According to Boltzmann equation in PET-MAD, on a structure that the potential relaxed and DFT didn't, calcite-type GaBO3 (R-3c) (temperature: 300, grain: 20) has a share of the lattice thermal conductivity that is tunnelling between modes at 300 K by the Boltzmann equation in a learned potential of 2.47 %, a share of the heat-carrying phonons' scattering that is by four-phonon collisions at 300 K by the Boltzmann equation in a learned potential of 3.4 %, a free path beyond which half of the heat is carried at 300 K by the Boltzmann equation in a learned potential of 29.8 nm, a lattice thermal conductivity along a at 300 K by the Boltzmann equation in a learned potential of 14.92 W/(m K), a lattice thermal conductivity along b at 300 K by the Boltzmann equation in a learned potential of 14.92 W/(m K) and a lattice thermal conductivity along c at 300 K by the Boltzmann equation in a learned potential of 16.15 W/(m K). According to DFT (r2SCAN), Ti2AlC (P4/nmm, No. 129) has a density of 4.15 g/cm³, an energy above competing phases of 164 meV/atom, a cohesive energy of 5.77 eV/atom and a states at Fermi level of 0.46 per eV per atom. As measured, Ti2AlC (211 MAX phase, P63/mmc) has a density of 4.1 g/cm³.